{"formula": "K5NaHg3PbSn2", "sg": "Ama2, #40", "case": "(011) slab", "xc": "r2SCAN+rVV10", "specific surface energy [J/m2]": 0.38}
{"formula": "manganese silver germanide Mn5AgGe4", "sg": "Pbcm, #57", "xc": "DFT (r2SCAN)", "average volume per atom [A^3/atom]": 15.0}